rhombohedral Ba2AuO2I (space group #166), (11-20) surface plane, film thickness 6.5 Å by DFT (PBEsol) → EA 1.96 eV